compound  case  theory  remark  result
am-InGaZnO₄  O atom (bonded to 1 In, 1 Ga and 2 Zn at 1.82 to 2.20 Å), defect-free quenched configuration #7  r2SCAN with semicore states  such values missed their lab check; a learned potential made the glass  ¹⁷O quadrupolar coupling constant C_Q 3.22 MHz
α-cristobalite SiO2(101) with 4.9 single silanols per nm²  etch step (*O)3Si(OCH3) + H2O(g) → (*O)2Si(OCH3)(OH) + *OH (H2O breaking the Si-O back bond), 1.63 nm² cell  HSE06-D3(BJ)//r2SCAN+rVV10  -  calculated initial thin-slab band gap including surface states 7.31 eV; highest occupied level of the slab relative to the vacuum level before reaction -8.57 eV; lowest unoccupied level of the slab relative to the vacuum level before reaction -1.26 eV; calculated thin-slab energy gap at the reaction saddle point, taking surface states into account 7.10 eV; calculated bandgap of the thin slab with surface states in the adsorbed-product configuration 7.27 eV